| Compound | Symmetry | System | Functional | Remark | 1/(e·abs(mean RH)) at 295 K [×10²² cm⁻³] |
|---|---|---|---|---|---|
| TlMo3Te3 | P63/m | r2SCAN structure | LAK + Boltzmann transport with a constant mean free path | the same calculation in r2SCAN missed its lab check; without dispersion, so weakly bound layers or chains may lie too far apart; its Fermi surface is small, so slight doping could change this greatly; so anisotropic that a polycrystal's value can lie far from the mean; numerically unsure, as it hardly conducts in one direction | 0.0119 |